Calculated properties

hydroxylated monoclinic HfO2(-111), with 2.3 terminal OH and 2.3 bridging OH per nm², Hf atom (in HfI3; bonded to 3 I, and to 3 O of the surface) of reacted HfI4 (split into HfI3 (on Hf and O) and I (on Hf)), coverage 0.76 per nm²
functional: r2SCAN+rVV10
remark: other products may be lower
shortest Hf–I bond length: 2.73 angstrom
max. Hf-I bond distance: 2.92 angstrom
smallest r(Hf–O) to a substrate atom: 1.98 angstrom
max. Hf-O bond length (adsorbate-substrate): 2.24 angstrom
z − z(top heavy atom of the adsorbate-free surface): 0.7 angstrom

adsorbate-free Si(100) with buckled Si-Si dimers in a p(2×2) arrangement, Hf atom (bonded to 4 I, and to 2 Si of the surface) of intact adsorbed HfI4, at a coverage of 0.85/nm²
functional: r2SCAN+rVV10
shortest Hf–I bond length: 2.74 angstrom
max. Hf-I bond distance: 3.11 angstrom
smallest r(Hf–Si) to a substrate atom: 2.69 angstrom
max. Hf-Si bond length (adsorbate-substrate): 2.70 angstrom
z − z(top heavy atom of the adsorbate-free surface): 2.0 angstrom

Ru(0001) slab with an ordered (2×2) overlayer of O adatoms in threefold hcp positions (¼ monolayer), Hf atom (bonded to 4 I, and to O and 2 Ru of the surface) of intact adsorbed HfI4, at a coverage of 0.99/nm²
functional: r2SCAN+rVV10
remark: partly dissociated, with a bond stretched by over 18%; a bond of the surface opens
shortest Hf–I bond length: 2.75 angstrom
max. Hf-I bond distance: 3.15 angstrom
length of the Hf-O bond to the substrate: 1.92 angstrom
smallest r(Hf–Ru) to a substrate atom: 3.07 angstrom
max. Hf-Ru bond length (adsorbate-substrate): 3.08 angstrom
z − z(top heavy atom of the adsorbate-free surface): 1.3 angstrom